Formula & System & Method & Remark & ⁷⁵As A-tensor principal value closest to zero [MHz] & ⁷⁵As hyperfine principal component A2 (ordered by magnitude) [MHz] & Largest-magnitude principal value of the ⁷⁵As hyperfine tensor [MHz] \\
\hline
zinc blende gallium monoarsenide & H_i defect, charge 0, spin 1/2, about C3v symmetry, nucleus: As with 4 Ga at 2.43 to 2.45 Å, 4.58 Å from the atom with the most spin, mean of 3 alike & HSE06 hybrid DFT & this charge is never the stable one; the isotropic part lacks core polarization; in a test radical the isotropic part was over 25% off the all-electron value & 34.8 & 36.7 & 59.0 \\